With PET-OMat-S (machine-learned potential), we obtain for TaVO5 (C2/m) (+1% biaxial strain in the (001) plane) a strain-induced change in total energy of 1.668 meV atom⁻¹ and a direction-averaged in-plane stress σ$_{ip}$ (positive for tension) of 1.648 GPa.